Calculated properties

## monoclinic BaHfS4 (space group C2/c)
SevenNet-l3i5 (machine-learned potential) results
formation energy: -1.41 eV/atom

## orthorhombic HfMoWN3 (space group Imm2), at 7.5 GPa
r2SCAN+SOC results
density of states within about 0.2 eV of the Fermi energy: 0.469 states/eV per atom

## monoclinic Sn4Ge2S3Te3 (space group P2/m), at 1.5 GPa
DFT-PBEsol results
calculated band gap Eg: 0.00 eV

## tetragonal LiBaAgHfS4 (space group P-42c)
hybrid DFT (HSE06) results
calculated Eg^dir: 2.807 eV
median energy of optical excitations: 6.915 eV